ZrO$_2$ in the tetragonal P42/nmc structure with Y replacing 6.25% of the cations, charge-balanced by vacancies on 1.56% of the O sites, clamped to the polar phase's (111) plane at +2% biaxial strain, in its own lowest orientation, one quasi-random Zr30Y2O63 cell by r2SCAN+rVV10 (remark: the tetragonal cell is distorted, and is tetragonal only on average) -> Bader charge of Y (average) 2.26 e, Bader charge of Zr (average) 2.69 e, Bader charge of O (average) -1.35 e
polar Pca2₁ phase of HfO$_2$ with 6.25 cat.% Y and compensating vacancies on 1.56% of O sites, the Y filling adjacent cation planes perpendicular to b in turn, stress-free, Hf30Y2O63 cell by r2SCAN+rVV10 -> Bader charge of Y (average) 2.24 e, Bader charge of Hf (average) 2.73 e, Bader charge of O (average) -1.37 e
(Y, Ta) co-doped monoclinic ZrO$_2$ (P21/c) with 6.25% Y and 6.25% Ta on the cation sites, clamped to the polar phase's (001) plane at +2% biaxial strain, in its own lowest orientation, one quasi-random Zr28Y2Ta2O64 cell by r2SCAN+rVV10 -> Bader charge of Y (average) 2.24 e, Bader charge of Zr (average) 2.68 e, Bader charge of Ta (average) 3.04 e, Bader charge of O (average) -1.34 e
Y-substituted ZrO$_2$ in the monoclinic P21/c structure (12.5% of cation sites, filled layer by layer in adjacent planes normal to the polar phase's c axis) with charge-balancing vacancies on 3.12% of the O sublattice, stress-free, Zr28Y4O62 cell by r2SCAN+rVV10 -> Bader charge of Y (average) 2.23 e, Bader charge of Zr (average) 2.67 e, Bader charge of O (average) -1.35 e
vacancy-compensated Y-doped Hf$_{0.5}$Zr$_{0.5}$O$_2$ in the antipolar Pbca structure, 6.25% Y on cation sites, 1.56% V_O on O sites, clamped to the polar phase's (001) plane at +3% biaxial strain, in its own lowest orientation, one quasi-random Hf15Zr15Y2O63 cell by r2SCAN+rVV10 -> Bader charge of Y (average) 2.24 e, Bader charge of Hf (average) 2.73 e, Bader charge of Zr (average) 2.68 e, Bader charge of O (average) -1.36 e
Y,Ce-codoped t-HfO$_2$ (P42/nmc) with 12.5% Y and 6.25% Ce on the cation sublattice and 3.12% of O sites vacant for charge compensation, stress-free, one quasi-random Hf26Y4Ce2O62 cell by r2SCAN+rVV10 (remark: the tetragonal cell is distorted, and is tetragonal only on average) -> Bader charge of Y (average) 2.25 e, Bader charge of Hf (average) 2.73 e, Bader charge of Ce (average) 2.41 e, Bader charge of O (average) -1.37 e